Computed values

crystal & symmetry & theory & result \\
\hline
MAX-phase CGaTa2 & - & DFT (r2SCAN) & density of states at the Fermi level with spin-orbit coupling 0.41 per eV per atom \\
Y3Ir2 & I4/mcm & DFT (r2SCAN) & density of states at the Fermi level with spin-orbit coupling 0.57 per eV per atom; cohesive energy including spin-orbit coupling 5.80 eV per atom \\
Ag3PuBr8 (silver plutonium bromide) & R-3m, #166 & r2SCAN+rVV10 & density of states at the Fermi level with spin-orbit coupling 0.65 per eV per atom \\
Hf4TaC5 (hafnium tantalum carbide) & R-3m, #166 & DFT (r2SCAN) & density of states at the Fermi level with spin-orbit coupling 0.19 per eV per atom; cohesive energy including spin-orbit coupling 7.99 eV per atom \\
HfTa3C4 (hafnium tantalum carbide) & Pm-3m, #221 & DFT (r2SCAN) & density of states at the Fermi level with spin-orbit coupling 0.27 per eV per atom; cohesive energy including spin-orbit coupling 8.17 eV per atom \\
Ta2NbSe2S4 & Cm & r2SCAN+rVV10 & density of states at the Fermi level with spin-orbit coupling 0.28 per eV per atom \\
Ge3Te4 & R-3m & r2SCAN+rVV10 & density of states at the Fermi level with spin-orbit coupling 0.61 per eV per atom \\
Ba-Sr-Au-Zn compound Ba3Sr2Au4Zn2 & P-3m1, #164 & r2SCAN+rVV10 & density of states at the Fermi level with spin-orbit coupling 0.63 per eV per atom \\